First-principles data

Calculations on tetragonal CuBaGe$_3$ (I4mm) with HISS yield a bulk modulus B of 65 GPa.
With MACE-MPA-0 (machine-learned potential), we obtain for WNi3 (Pm-3m) a bulk modulus B of 212 GPa.
Calculations on tetragonal Al$_3$W$_4$ (I4/mmm) with PET-OMat-S (machine-learned potential) yield a bulk modulus B of 195 GPa.
With rVV10, we obtain for trigonal Ti$_3$TeO$_5$ (P31m) a bulk modulus B of 43 GPa.
With PET-OMAD-S (machine-learned potential), we obtain for D022-TiGa3 (I4/mmm) a bulk modulus B of 105 GPa.
With DFT-PBEsol, we obtain for orthorhombic La$_3$PAs$_2$ (Immm) a bulk modulus B of 73 GPa.
With PET-OMAD-S (machine-learned potential), we obtain for CaAuAs (P-62m) a bulk modulus B of 79 GPa.
Calculations on orthorhombic Al$_3$PtRu$_2$ (Cmmm) with DFT-HSE06 yield a bulk modulus B of 224 GPa.
With DFT-PBEsol, we obtain for Ti3Ir2CoAl3 (P-62m) a bulk modulus B of 183 GPa.
Calculations on monoclinic Sr$_2$Ba$_4$Te$_3$S$_3$ (Cm) with PET-OMat-S (machine-learned potential) yield a bulk modulus B of 34 GPa.
With DFT-PBEsol, we obtain for tetragonal Al$_2$BaSe$_4$ (I4/m) a bulk modulus B of 21 GPa.
With PET-OMat-S (machine-learned potential), we obtain for monoclinic MgAsSe$_2$Br (C2/m) a bulk modulus B of 19 GPa.
With PET-MAD-S 1.6 (machine-learned potential), we obtain for tetragonal Cu$_3$RhMg$_4$ (P4/mmm) a bulk modulus B of 85 GPa.
Calculations on tetragonal ZnBe$_4$Se$_5$ (I$\bar{4}$m2) with SevenNet-l3i5 (machine-learned potential) yield a bulk modulus B of 73 GPa.
Calculations on hexagonal Ga$_2$PdAgTi$_2$ (P$\bar{6}$m2) with DFT-PBEsol yield a bulk modulus B of 142 GPa.
Calculations on tetragonal AlSnY$_2$C (P4/mmm) with PET-OMat-S (machine-learned potential) yield a bulk modulus B of 84 GPa.